Calculated properties

amorphous 1:1:4 indium-gallium-zinc oxide, Zn atom (bonded to 4 O at 1.88 to 2.04 Å), pristine, quenched model 5 by LAK on r²SCAN geometries (remark: such values missed their lab check; a learned potential made the glass) => C_Q(⁶⁷Zn) -25.8 MHz
Ge(100)-(2×1), with one OH and one H on each dimer, and every OH on the same side of the row, after replacing 1.6 OH per nm² by F, reaction OH(surface) + 1/2 F2(g) → F(surface) + 1/2 O2(g) + 1/2 H2(g), 1.28 nm² cell by RPBE//r²SCAN+rVV10 (remark: r2SCAN+rVV10 missed its lab check on metals) => ΔEr averaged over coverage from 0 to this value -0.66 eV
(001)-oriented polar orthorhombic Hf0.5Zr0.5O2 (space group Pca2_1) between short-circuited titanium-terminated TiN(111) electrodes, 8 cation planes thick, ordered alloy, rock-salt TiN strained to fit the film, abrupt single-domain model, polarization counted from cubic fluorite, with W in place of the metal of the electrode's first plane at its top interface by TASK on r²SCAN+rVV10 geometries (remark: not checked against measurements; such voltages were far off in lab checks, mostly with the wrong sign) => built-in bias Vbi (TE minus BE electron barrier, D = 0) 0.94 V
MoF6 on the GaN(0001) surface with 3/4 ML OH and 1/4 ML H2O on the top Ga atoms, coverage 0.95 per nm², reacted: MoOF6 (with O from the surface, on Ga) by rev-vdW-DF2//r²SCAN+rVV10 (remark: not checked against measurements; the slab has an unscreened polarization field; the surface is metastable, as it has a lower form; other products may be lower) => ΔE_ads, reactive, from the gas phase (exothermic < 0) -1.71 eV
4H-SiC, Ge on the Si site neighboring F on the C site, 4H polytype, charge 0, spin 1/2, on the hexagonal site of Si and the quasi-cubic site of C, about C1 symmetry, nucleus: C with 4 Si at 1.83 to 1.89 Å, 1.83 Å from the atom with the most spin by r²SCAN on HSE06 geometries (remark: in a test radical the isotropic part was over 25% off the all-electron value) => isotropic ¹³C hyperfine coupling constant 29.4 MHz, dipolar part of the ¹³C hyperfine interaction, (A∥ − A_iso)/2 2.30 MHz
gaseous InH3(OMe2), name: (dimethyl ether)trihydridoindium by G0W0@ωB97X-D3(BJ)//ωB97X-D3(BJ) (remark: not checked against measurements) => BE of occupied level 2 (levels counted from the highest, degeneracies grouped) 11.5 eV, BE of occupied level 3 (levels counted from the highest, degeneracies grouped) 12.9 eV, BE of occupied level 4 (levels counted from the highest, degeneracies grouped) 14.1 eV, BE of occupied level 5 (levels counted from the highest, degeneracies grouped) 14.6 eV, BE of occupied level 6 (levels counted from the highest, degeneracies grouped) 15.2 eV, BE of occupied level 7 (levels counted from the highest, degeneracies grouped) 17.3 eV
gaseous ZrF4(CO), name: carbonyltetrafluorozirconium by binary-encounter-Bethe (BEB) theory on G0W0 levels//ωB97X-D3(BJ) (remark: not checked against measurements) => peak electron-impact total ionization cross section (TICS) 11.1 Å², E(σ_max) for electron-impact ionization 111 eV
MoSi2 (space group I4/mmm), interstitial F, most stable site, F next to 1 Si and 1 Mo by DFT (r2SCAN) => F LVM energy (lowest of 3 modes, fixed host) 21 meV, F vibrational energy ħω (middle of three modes, frozen host lattice) 21 meV, highest F vibrational frequency ħω in the rigid-lattice approximation 109 meV
alpha-quartz SiO2 (space group P3221), Sn on the Si site neighboring Hf on the Si site, charge -1, spin 1/2, about C1 symmetry, nucleus: O with 1 Hf at 1.87 Å and 1 Sn at 1.99 Å, 1.99 Å from the atom with the most spin by r²SCAN on HSE06 geometries (remark: a lower, rearranged state exists) => CQ(¹⁷O) -2.76 MHz, spin-up minus spin-down electron count in the atom's Voronoi cell 0.011 electrons
pristine copper (111) surface, one impact of a neutral 75 eV Ar atom, incidence angle 0° from the normal, aiming point displaced 0.1 Å from the centre of the widest gap between the outermost atoms, closest approach of the incident line 1.36 Å to one topmost Cu and 1.47 Å to another, substrate temperature 0 K, at the moment of largest force on the projectile by DFT (r2SCAN) (remark: not checked against measurements; one trajectory, not a mean) => potential energy relative to the slab at rest and the projectile at infinity 36.24 eV
InGaZnO4 (space group P2/m), Zn vacancy neighboring Al on the Ga site, no cation disorder, net spin moment per supercell 1 μB in charge state +1 and 0 μB in charge state 0 by HISS + one-dimensional multiphonon theory with HSE06 coupling (remark: one charge is never the lowest (negative U); other routes probably dominate; such values missed their lab check badly, and real capture can be far faster) => electron capture cross section by direct multiphonon emission at room temperature for the defect in charge state +1 1.7e-15 cm²
Cl–Si(111) (one Si–Cl bond per top-layer atom), O atom (in C4H10AlO; bonded to C and Al) of reacted AlMe2(OiPr) (split into C4H10AlClO (with Cl from the slab, with no bond to the surface) and CH3 (on Si)), θ = 0.87 nm⁻² by PBEsol ΔSCF on r²SCAN+rVV10 geometries (remark: not checked against measurements; other products may be lower) => O 1s binding energy shift relative to O bonded to C and Al in gas-phase AlMe2(OiPr) -0.51 eV
hafnon (HfSiO4), interstitial Co, best-case growth conditions for incorporation, μ_Co = 0 eV with the elemental standard state as zero by r²SCAN with HSE06 band edges (remark: a lower state may be missing; not converged with the cell's size; an unsure finite-size correction; not checked against measurements) => formation energy (charge +4, Fermi level at VBM) -4.76 eV
heavily doped CdTe (F-43m) with 6.25% substitution of Cd by Cu ([Cu] = 9.0×10²⁰ cm⁻³), periodically arranged neutral impurities, cell dimensions from r2SCAN+rVV10 for the undoped crystal, no spin-orbit interaction by TASK on r²SCAN geometries (remark: not checked against measurements) => mean energy of the lowest minority-spin Cu d level in the valence band (above the valence band edge) -1.27 eV, bottom of the lowest minority-spin Cu d level in the valence band (above the valence band edge) -1.71 eV, top of the lowest minority-spin Cu d level in the valence band (above the valence band edge) -0.830 eV, filling of the lowest minority-spin Cu d level in the valence band 100 %, share on Cu of the lowest minority-spin Cu d level in the valence band 33 %
vanadium adatom on nickel (111) by RPBE (remark: the same calculation in r2SCAN+rVV10 missed its lab check on metal adatoms; functionals disagree on its spin) => adatom adsorption energy E_ads (gas-phase atom as zero, negative if bound) -3.605 eV
pristine (-111) facet of m-HfO2, surface O atom (bonded to 2 Hf, and to Si of the adsorbate; 0.1 Å above the adsorbate-free surface's top heavy atom) beside reacted SiMeCl3 (split into CH3Cl2Si (on Hf and O) and Cl (on Hf)), θ = 0.76 nm⁻² by r²SCAN ΔSCF on r²SCAN+rVV10 geometries (remark: its lab check passed, but had no case like this; other products may be lower) => O 1s binding energy (referenced to the vacuum level of the adsorbate-free surface, calibrated to one measured line) 536.90 eV, oxygen 1s core-electron binding energy shift (ΔCEBE) from the same level in the substrate 1.41 eV, initial-state contribution to the O 1s core-level shift relative to the substrate peak 0.70 eV, final-state (screening) contribution to the O 1s binding energy shift from the substrate line 0.71 eV